First-principles data

At the ωB97M-V/C-PCM//B3LYP-D4 with no outer waters and a literature proton hydration energy level, the acid dissociation [Hf(HPO4)(H2O)6]²⁺ ⇌ [Hf(HPO4)(OH)(H2O)4]⁺ + H2O + H⁺ in water (ligand, in any protonation state: phosphate) (remark: the same calculation in ωB97M-V/SMD missed its lab check) shows a −log K_a at 25 °C of -11.0.

According to LC-ωPBE-D3(BJ)/SMD//B3LYP-D4 with no outer waters and a literature proton hydration energy, the dissociation of [Bi(C6H5O2)(H2O)6]²⁺ into [Bi(C6H4O2)(H2O)3]⁺, H⁺ and 3 H2O in water (ligand, in any protonation state: catecholate) (remark: the same calculation in ωB97M-V/SMD missed its lab check; the method's mean absolute error on like measurements is 4.1 log units) has a −log K_a at 25 °C of -8.0.

At the DLPNO-CCSD(T)/CBS//B3LYP-D4 plus ωB97M-V/SMD solvation with no outer waters and a literature proton hydration energy level, the aqueous equilibrium [Sn(C3H3O4)(H2O)3]⁺ ⇌ [Sn(C3H2O4)(H2O)2] + H2O + H⁺ (ligand, in any protonation state: malonate) (remark: the same calculation in ωB97M-V/SMD missed its lab check; the method's mean absolute error on like measurements is 4.4 log units) shows a −log K_a at 25 °C of -3.3.

At the PBE0-D3(BJ)/SMD//B3LYP-D4 with no outer waters and a literature proton hydration energy level, the aqueous-phase deprotonation step [Ta(H2PO4)2(OH)3(H2O)] → [Ta(HPO4)(H2PO4)(OH)3]⁻ + H2O + H⁺ (ligand, in any protonation state: phosphate) (remark: the same calculation in ωB97M-V/SMD missed its lab check; the method's mean absolute error on like measurements is 4.1 log units) shows a −log K_a at 25 °C of 3.0.

At the r2SCAN-D4/SMD//B3LYP-D4 with no outer waters and a literature proton hydration energy level, the dissociation of [VO(C6H7O7)(OH)(H2O)]⁺ into [VO(C6H6O7)(OH)(H2O)] and H⁺ in aqueous solution (ligand, in any protonation state: citrate) (remark: the same calculation in ωB97M-V/SMD missed its lab check; the method's mean absolute error on like measurements is 4.0 log units) shows a −log K_a at 25 °C of -6.8.

According to ωB97M-V/SMD//B3LYP-D4 with 12 explicit outer waters plus a DLPNO-CCSD(T) correction found without them, the loss of H⁺ from [Bi(C2HO4)(H2O)6]²⁺ to form [Bi(C2O4)(H2O)6]⁺ in aqueous solution (ligand, in any protonation state: oxalate) (remark: the same calculation in ωB97M-V/SMD missed its lab check; the method's mean absolute error on like measurements is 1.9 log units) has a −log K_a at 25 °C of -4.4.

According to r2SCAN-D4/SMD//B3LYP-D4 with no outer waters and a literature proton hydration energy, the aqueous equilibrium [Sn(C2O4)(H2O)2] ⇌ [Sn(C2O4)(OH)]⁻ + H2O + H⁺ (ligand, in any protonation state: oxalate) (remark: the same calculation in ωB97M-V/SMD missed its lab check; the method's mean absolute error on like measurements is 4.0 log units) has a −log K_a at 25 °C of 3.1.

According to r2SCAN-D4/SMD//B3LYP-D4 with 12 explicit outer waters, the aqueous equilibrium [Hf(H3SiO4)2(OH)2(H2O)2] ⇌ [Hf(H3SiO4)2(OH)3(H2O)]⁻ + H⁺ (ligand, in any protonation state: silicate) (remark: the same calculation in ωB97M-V/SMD missed its lab check; the method's mean absolute error on like measurements is 2.6 log units) has a −log K_a at 25 °C of 2.9.